crystal	space group	system	functional	remark	principal ¹⁷⁷Hf hyperfine value (smallest in size) [MHz]	principal ¹⁷⁷Hf hyperfine value (middle in size) [MHz]	principal ¹⁷⁷Hf hyperfine value (largest in size) [MHz]
monoclinic hafnium dioxide	-	Os incorporated on the Hf sublattice ($\mathrm{Os_{Hf}}$), charge 0, spin 1, about C1 symmetry, nucleus: Hf with 7 O at 2.04 to 2.22 Å, 3.17 Å from the atom with the most spin	HSE06	hardly checked against measurements for such a metal; the isotropic part lacks core polarization	10.6	11.2	12.3
HfZrO4	Pc	Ta on Hf's site next to a vacancy of O, polar orthorhombic phase, Hf and Zr in alternate (001) planes, charge -2, spin 1/2, on the O site with 1 Hf and 2 Zr at a mean 2.11 Å, about C1 symmetry, nucleus: Hf with 7 O at 2.05 to 2.27 Å, 3.45 Å from the atom with the most spin	HSE06	hardly checked against measurements for such a metal; the isotropic part lacks core polarization	6.31	6.59	7.00
hafnium orthosilicate	I4$_{1}$/amd	N incorporated on the O sublattice complexed with N incorporated on the O sublattice ($\mathrm{N_{O}}$–$\mathrm{N_{O}}$), charge +1, spin 1/2, about C1 symmetry, nucleus: Hf with 6 O at 2.04 to 2.40 Å and 2 N at 2.14 to 2.25 Å, 2.14 Å from the atom with the most spin	HSE06	a lower, rearranged state exists; the isotropic part lacks core polarization	-8.50	-15.5	-15.9
wurtzite AlN	P63mc	Hf on Al's site next to Hf on Al's site, charge +1, spin 1/2, about Cs symmetry, nucleus: Hf with 4 N at 2.03 to 2.08 Å, part of the defect and with the most spin, mean of 2 alike	HSE06	hardly checked against measurements for such a metal; the orbital term is left out, and may be large; the isotropic part lacks core polarization	16.5	25.4	95.5